Computed values

| Compound | Symmetry | System | Functional | Remark | Result |
|---|---|---|---|---|---|
| iron indium sulfide (FeIn2S4) | I-4 | (110)-plane biaxial strain: -1% | PBEsol+DMFT | - | largest lasting moment of a d shell in the paramagnet 3.414 μB; largest instantaneous moment of a d shell 3.481 μB |
| Ti4B2SnPb | P2/m | - | PBEsol+DMFT | - | largest lasting moment of a d shell in the paramagnet 0.045 μB; largest instantaneous moment of a d shell 1.578 μB; mass enhancement of the quasiparticles 1.121 |
| Mn2CrTe6 | C2/m | - | PBEsol+DMFT | - | largest lasting moment of a d shell in the paramagnet 3.154 μB; largest instantaneous moment of a d shell 3.404 μB |
| ZnCu2Rh2 | R-3m | - | PBEsol+DMFT | - | largest lasting moment of a d shell in the paramagnet 0.147 μB; largest instantaneous moment of a d shell 1.281 μB; mass enhancement of the quasiparticles 1.183 |
| ZnCo3Mn5Nb3 | P3m1 | uniaxially strained by -0.75% along [0001] | PBEsol+DMFT | - | largest lasting moment of a d shell in the paramagnet 0.766 μB; largest instantaneous moment of a d shell 2.159 μB; mass enhancement of the quasiparticles 1.557 |
| Co2OS | Pmmn | on the lattice of Mg2OS | PBEsol+DMFT | doubtful: a control may not isolate what it is meant to, or may not be quite as described | largest lasting moment of a d shell in the paramagnet 2.106 μB; largest instantaneous moment of a d shell 2.325 μB |
| RhCo6 | C2/m | - | PBEsol+DMFT | - | largest lasting moment of a d shell in the paramagnet 0.875 μB; largest instantaneous moment of a d shell 1.659 μB; mass enhancement of the quasiparticles 2.356 |
| MnCrAs2 | Pmn21 | - | PBEsol+DMFT | - | largest lasting moment of a d shell in the paramagnet 1.740 μB; largest instantaneous moment of a d shell 2.497 μB |
| TiMnCo4Si2 | P4/nmm | - | PBEsol+DMFT | - | largest lasting moment of a d shell in the paramagnet 3.277 μB; largest instantaneous moment of a d shell 3.481 μB |
| CoCa2O3 | C2/m | - | PBEsol+DMFT | not the ground state | largest lasting moment of a d shell in the paramagnet 2.894 μB; largest instantaneous moment of a d shell 2.914 μB |
| RhRb2CsO4 | I-4m2 | uniaxially strained by -1% along [001] | PBEsol+DMFT | - | largest lasting moment of a d shell in the paramagnet 0.671 μB; largest instantaneous moment of a d shell 1.516 μB; mass enhancement of the quasiparticles 1.421 |
| CuPdV2 | P4/mmm | - | PBEsol+DMFT | - | largest lasting moment of a d shell in the paramagnet 0.511 μB; largest instantaneous moment of a d shell 2.025 μB; mass enhancement of the quasiparticles 1.453 |
| AlFeOsTi | F-43m | (001)-plane biaxial strain: +1.2% | PBEsol+DMFT | - | largest lasting moment of a d shell in the paramagnet 0.652 μB; largest instantaneous moment of a d shell 1.841 μB; mass enhancement of the quasiparticles 1.527 |
| Ni3CoSe4 | P-43m | (110)-plane biaxial strain: -1% | PBEsol+DMFT | - | largest lasting moment of a d shell in the paramagnet 0.503 μB; largest instantaneous moment of a d shell 1.572 μB; mass enhancement of the quasiparticles 1.484 |
| Al4CuCoTi2 | R-3m | - | PBEsol+DMFT | - | largest lasting moment of a d shell in the paramagnet 0.509 μB; largest instantaneous moment of a d shell 1.774 μB; mass enhancement of the quasiparticles 1.433 |
| CuAsS4 | C2/m | - | PBEsol+DMFT | - | largest lasting moment of a d shell in the paramagnet 0.000 μB; largest instantaneous moment of a d shell 0.420 μB; mass enhancement of the quasiparticles 1.001 |
| CrLuO4 | C2/c | - | PBEsol+DMFT | - | largest lasting moment of a d shell in the paramagnet 0.955 μB; largest instantaneous moment of a d shell 1.805 μB; mass enhancement of the quasiparticles 2.529 |
| Zn9Mn3Y | C2/m | - | PBEsol+DMFT | not the ground state | largest lasting moment of a d shell in the paramagnet 2.701 μB; largest instantaneous moment of a d shell 3.042 μB |
| MnCo3 | P63/mmc | +2% biaxial strain in the (0001) plane, other dimensions held | PBEsol+DMFT | - | largest lasting moment of a d shell in the paramagnet 1.465 μB; largest instantaneous moment of a d shell 2.500 μB; mass enhancement of the quasiparticles 2.134 |
| VBaAsO6 | P312 | - | PBEsol+DMFT | - | largest lasting moment of a d shell in the paramagnet 0.000 μB; largest instantaneous moment of a d shell 1.429 μB |
| MnAl6 | Cmcm | -2.25% uniaxial strain along [001] | PBEsol+DMFT | - | largest lasting moment of a d shell in the paramagnet 0.227 μB; largest instantaneous moment of a d shell 1.877 μB; mass enhancement of the quasiparticles 1.197 |
| Sn6NiCo5 | Cmmm | - | PBEsol+DMFT | - | largest lasting moment of a d shell in the paramagnet 0.431 μB; largest instantaneous moment of a d shell 1.387 μB; mass enhancement of the quasiparticles 1.623 |
| Fe5B2Si | I4/mcm | uniaxially strained by +0.8% along [100] | PBEsol+DMFT | - | largest lasting moment of a d shell in the paramagnet 1.171 μB; largest instantaneous moment of a d shell 2.040 μB; mass enhancement of the quasiparticles 2.600 |
| InPd4Mn3 | I4/mmm | - | PBEsol+DMFT | not the ground state | largest lasting moment of a d shell in the paramagnet 3.951 μB; largest instantaneous moment of a d shell 4.036 μB |